InAl3P2Sb2 (P3m1), neutral Al vacancy (next to 4 Sb), 32-atom cell; HSE06 (remark: doubtful); net μ_spin per cell 0.500 Bohr magnetons; largest on-site spin moment 0.062 Bohr magnetons
ScI3, Sc-site Ti (Ti(Sc)) in a sheet, substituted fraction x = 1/8; PBEsol; net μ_spin per cell 1 Bohr magnetons; largest on-site spin moment 0.880 Bohr magnetons
ScAl2N3 (Cm), Sc-site Mg (Mg(Sc)) (site 2 of 2), substituted fraction x = 1/6; PBEsol; net μ_spin per cell 0.997 Bohr magnetons; largest on-site spin moment 0.155 Bohr magnetons
K2NiF4-type Ca2SiO4, Si-site W (W(Si)), substituted fraction x = 1/5; r2SCAN; net μ_spin per cell 2 Bohr magnetons